formula; symmetry; case; theory; result
MgCd2Zn2Se5(11-20) surface; R3m; d_slab = 4.1 Å; HSE06 hybrid DFT; "mean NN distance 2.464 angstrom; slab thickness between the outermost nuclei 2.721 angstrom; shortest interatomic distance 2.379 angstrom"
LaPdGe2; -; (001) film, about 9 Å thick, with Lu for the outermost La; DFT (PBEsol); "mean NN distance 2.632 angstrom; thickness between the outermost atoms 6.758 angstrom; substituent–host nearest-neighbor distance in the film 2.978 angstrom"
Hf2AlC MAX phase(11-20) surface; -; d_slab = 6.5 Å; r2SCAN meta-GGA; "mean NN distance 2.285 angstrom; slab thickness between the outermost nuclei 4.809 angstrom; shortest interatomic distance 2.118 angstrom"
BiIn3S6; P21/m; (010) surface, 3.9 Å film; r2SCAN meta-GGA; "mean NN distance 2.450 angstrom; slab thickness between the outermost nuclei 4.122 angstrom; shortest interatomic distance 2.341 angstrom"
ScAlGe(010) surface; Cmcm; d_slab = 4.9 Å; r2SCAN meta-GGA; "mean NN distance 2.758 angstrom; slab thickness between the outermost nuclei 3.023 angstrom; shortest interatomic distance 2.757 angstrom"
TaNbN(001) surface; P2_1/m; d_slab = 10.8 Å; r2SCAN meta-GGA; "mean NN distance 2.129 angstrom; slab thickness between the outermost nuclei 9.372 angstrom; shortest interatomic distance 2.072 angstrom"
Nb2In5; -; slab model of the (100) surface, ~10 Å thick, outermost In replaced by Zn; DFT (PBEsol); "mean NN distance 2.827 angstrom; thickness between the outermost atoms 8.708 angstrom; substituent–host nearest-neighbor distance in the film 2.675 angstrom"
Zr2TiNi(110) surface; P4mm; d_slab = 8.7 Å; r2SCAN meta-GGA; "mean NN distance 2.589 angstrom; slab thickness between the outermost nuclei 6.613 angstrom; shortest interatomic distance 2.331 angstrom"
Fe3Co3Ni; I4mm; (110) surface, 8.7 Å film; r2SCAN meta-GGA; "mean NN distance 2.462 angstrom; slab thickness between the outermost nuclei 7.074 angstrom; shortest interatomic distance 2.440 angstrom"
CaMgGe(100) surface; P4/nmm; d_slab = 13.1 Å; HSE06 hybrid DFT; "mean NN distance 2.819 angstrom; slab thickness between the outermost nuclei 11.18 angstrom; shortest interatomic distance 2.607 angstrom"
YPtNi(10-10) surface; P-62m; d_slab = 11.7 Å; r2SCAN meta-GGA; "mean NN distance 2.598 angstrom; slab thickness between the outermost nuclei 10.37 angstrom; shortest interatomic distance 2.552 angstrom"
TaMoO4(100) surface; I4_1md; d_slab = 10.3 Å; r2SCAN meta-GGA; "mean NN distance 1.937 angstrom; slab thickness between the outermost nuclei 9.527 angstrom; shortest interatomic distance 1.846 angstrom"
SrSc4Zn5; -; slab model of the (110) surface, ~7 Å thick, indexed on the ordered crystal's axes, outermost Sr replaced by Na; DFT (PBEsol); "mean NN distance 2.826 angstrom; thickness between the outermost atoms 5.835 angstrom; substituent–host nearest-neighbor distance in the film 3.310 angstrom"
full-Heusler TiCo2Si(110) surface; -; d_slab = 6.0 Å; r2SCAN meta-GGA; "mean NN distance 2.399 angstrom; slab thickness between the outermost nuclei 4.181 angstrom; shortest interatomic distance 2.332 angstrom"
rhombohedral barium bismuthate(11-20) surface; R-3; d_slab = 6.2 Å; HSE06 hybrid DFT; "mean NN distance 2.155 angstrom; slab thickness between the outermost nuclei 5.310 angstrom; shortest interatomic distance 2.004 angstrom"
V5Ge; Cmmm; (010) surface, 18.4 Å film; r2SCAN meta-GGA; "mean NN distance 2.545 angstrom; slab thickness between the outermost nuclei 16.43 angstrom; shortest interatomic distance 2.446 angstrom"
TaRuAu(110) surface; I4mm; d_slab = 9.3 Å; r2SCAN meta-GGA; "mean NN distance 2.573 angstrom; slab thickness between the outermost nuclei 7.363 angstrom; shortest interatomic distance 2.458 angstrom"
rock-salt scandium arsenide(001) surface; -; d_slab = 8.1 Å; r2SCAN meta-GGA; "mean NN distance 2.690 angstrom; slab thickness between the outermost nuclei 5.623 angstrom; shortest interatomic distance 2.638 angstrom"
Ca2Ir2In(100) surface; P4/mbm; d_slab = 10.3 Å; r2SCAN meta-GGA; "mean NN distance 2.682 angstrom; slab thickness between the outermost nuclei 9.528 angstrom; shortest interatomic distance 2.408 angstrom"
triiron aluminide(10-10) surface; P6_3/mmc; d_slab = 8.8 Å; r2SCAN meta-GGA; "mean NN distance 2.484 angstrom; slab thickness between the outermost nuclei 7.637 angstrom; shortest interatomic distance 2.396 angstrom"
Ag8Cu; -; slab model of the (100) surface, thickness ≈ 9 Å, indexed as {731} in the underlying cubic cell, Zn substituted for the outermost Ag; DFT (PBEsol); "mean NN distance 2.653 angstrom; thickness between the outermost atoms 7.984 angstrom; substituent–host nearest-neighbor distance in the film 2.496 angstrom"
BaGa3Al(100) surface; I4mm; d_slab = 9.1 Å; r2SCAN meta-GGA; "mean NN distance 2.823 angstrom; slab thickness between the outermost nuclei 7.242 angstrom; shortest interatomic distance 2.627 angstrom"
iron monostannide; -; slab model of the (10-11) surface, ~8 Å thick, outermost Sn replaced by In; DFT (PBEsol); "mean NN distance 2.542 angstrom; thickness between the outermost atoms 8.740 angstrom; substituent–host nearest-neighbor distance in the film 2.655 angstrom"
V9W(010) surface; P2_1/m; d_slab = 8.4 Å; r2SCAN meta-GGA; "mean NN distance 2.472 angstrom; slab thickness between the outermost nuclei 6.265 angstrom; shortest interatomic distance 2.449 angstrom"